DFT results

## amorphous SiO2 film surface with an areal OH density of 4.1/nm², reaction O-H* + SiMe2(tBu)(NMe2) → O-SiMe2(tBu)* + HNMe2 (SiMe2(tBu)(NMe2) = (tert-butyl)(dimethylamino)dimethylsilane), 1.45 nm² periodic slab model
optB88-vdW//r2SCAN+rVV10 results
remark: r2SCAN+rVV10 missed its lab check on barriers; a lower path may exist; one patch of a glass that a learned potential made; the slab has a lower form
surface reaction barrier starting from the adsorbed state: 0.71 eV
ΔE‡ relative to the separated reactants: -0.57 eV

## hydrogen-terminated Si(111) surface with one H atom bonded to each topmost Si, reaction Si-H* + BCl3 → Si-BCl2* + HCl (ligand exchange on a hydrogen-ended surface), computational cell spanning 1.15 nm^2
HSE06-D3(BJ)//r2SCAN+rVV10 with a ωB97M-V cluster correction results
remark: not checked against measurements
E_act (adsorbed reactants → TS): 1.87 eV
saddle-point energy relative to the reactant asymptote: 1.56 eV
reverse barrier from the adsorbed products: 1.16 eV
effective barrier with desorption included (largest climb from any state to a later one along the reaction path): 1.87 eV

## clean Si(001)-2×1, with its top two layers of Ge, reaction SiH4(g) → SiH3* + H* (dissociative adsorption) at the two atoms of one dimer (bare Ge and bare Ge), 2.36 nm² cell
r2SCAN+rVV10 results
remark: this method missed its lab check on barriers
barrier height referenced to the adsorbed state: 0.62 eV
ΔETS with reactants at infinite separation as reference: 0.28 eV
Ea,rev: 1.81 eV
max(Ej − Ei) over all states i and later states j of the reaction path: 0.62 eV

## bare a-HfO2 slab, ligand transfer O* + SF4 → O-SF3* + F*, which hands F to a top Hf atom (originally bonded to 5 O), in-plane supercell area: 1.19 nm2
r2SCAN+rVV10 results
remark: not checked against measurements; a lower path may exist; no saddle was found; one patch of a glass that a learned potential made
transition-state energy relative to the initial state of the path: 0.00 eV

## bare Ru(0001) surface, reaction TiCl4 → TiCl3* + Cl* (dissociative adsorption), 1.01 nm² simulation cell
rev-vdW-DF2//r2SCAN+rVV10 results
remark: r2SCAN+rVV10 missed its lab check on barriers; a higher saddle may lie on the way; other bonds change too; the saddle covers only a later part of the step
barrier height referenced to the adsorbed state: 0.18 eV
ΔETS with reactants at infinite separation as reference: -2.78 eV
Ea,rev: 0.15 eV

## a-Si3N4 with 4.3 NH2 and 4.3 NH groups per nm² after chemisorption of Mo(cht)(CO)3 as Mo(cht)(CO)2* with loss of CO, reaction Mo(cht)(CO)2* + H2 → MoH(cht)(CO)2* + H* (with that H on an atom that held the fragment), 1.16 nm² periodic slab model
HSE06-D3(BJ)//r2SCAN+rVV10 results
remark: not checked against measurements; a lower path may exist; its edge-sharing tetrahedra may be unusually reactive; one patch of a glass that a learned potential made; the adsorbed and transition states count from slightly different forms of the surface; the reference surface relaxed to a lower form; the slab has a lower form
surface reaction barrier starting from the adsorbed state: 1.07 eV

## bare Cu(111) surface, reaction SiMe2(NMe2)2 → C6H17N2Si* + H* (by C-H scission; SiMe2(NMe2)2 = bis(dimethylamino)dimethylsilane), 0.88 nm² periodic slab model
optB88-vdW//r2SCAN+rVV10 results
remark: r2SCAN+rVV10 missed its lab check on barriers
surface reaction barrier starting from the adsorbed state: 0.98 eV
ΔE‡ relative to the separated reactants: 0.04 eV

## OH-terminated a-Al2O3, 7.2 OH/nm², etch step *Al + *OH + HF(g) + NH3(g) → *Al-F + H2O(g) + NH3(g) (HF turning OH into H2O, with NH3 as the proton's relay), in-plane supercell area: 1.11 nm2
RPBE//r2SCAN+rVV10 results
remark: not checked against measurements; a barrierless path may exist; one patch of a glass that a learned potential made; the surface is metastable, as it has a lower form
E(TS) − E(adsorbed state): 0.21 eV
saddle-point energy relative to the separated reactants: -0.62 eV
reverse barrier from the adsorbed products: 0.29 eV
overall activation energy with desorption included, taken as the largest climb from any state to a later one: 0.24 eV

## Cl/Ge(001)-(2×1), reaction GeH2(g) + Cl* → GeH2Cl* (insertion in a surface bond) at a surface Ge atom, 2.56 nm² simulation cell
HSE06-D3(BJ)//r2SCAN+rVV10 results
remark: not checked against measurements; a barrierless path may exist; a lower path may exist
barrier height referenced to the adsorbed state: 0.02 eV
ΔETS with reactants at infinite separation as reference: -0.71 eV
Ea,rev: 1.69 eV
max(Ej − Ei) over all states i and later states j of the reaction path: 0.03 eV

## bare NiSi(010) surface, indexed in Pnma with b as the shortest axis, reaction H2 → H* + H*, 1.13 nm² periodic slab model
rev-vdW-DF2//r2SCAN+rVV10 results
remark: r2SCAN+rVV10 missed its lab check on barriers; the slab has a lower form
surface reaction barrier starting from the adsorbed state: 0.42 eV
ΔE‡ relative to the separated reactants: 0.24 eV